RbCd3Cl7 (C2/m) was studied in r2SCAN + spin-orbit coupling, where its r2SCAN band gap with spin-orbit coupling equals 3.26 eV.
Within DFT (r2SCAN), Li2In2SiS6 (Cc) is found to have an electric field gradient Vzz at Si of 0.35 ×10²¹ V/m² and an asymmetry parameter of the electric field gradient at Si of 0.56.
Within DFT (r2SCAN), MgPd9Sb2 (P4/mmm) is found to have a volume-specific absorption cross-section σ_abs/V of a small sphere in H₂O (400–700 nm) of 13 μm²/μm³ and a volume-specific absorption cross-section σ_abs/V of a small sphere in H₂O (700–1350 nm) of 3.3 μm²/μm³.
C9H11ClN6O2 (P21) was studied in DFT (r2SCAN), where its Eg (r2SCAN, no SOC) equals 2.67 eV.